[HSE06] O interstitial defect in the vicinity of the monoclinic HfO₂(001)/a-SiO₂ interface, amorphous SiO₂ layer, 0.1 Å away from interface 2, bonded to 2 silicon atom(s) when the charge is 0 and 2 when it is -2 (remark: one site in one model; a metastable level; includes a wider rearrangement of the stack; the defect moves or rebonds away from this site; its depth differs with its charge; this method missed its lab check; includes rebonding): vertical level above the valence band of monoclinic HfO₂, charge -1 to -2 = 5.00 eV, relaxation energy after the vertical transition from charge -1 to -2 = 4.80 eV, offset ΔQ of the potential energy minima in the configuration coordinate diagram, -1/-2 = 12.3 amu^½ Å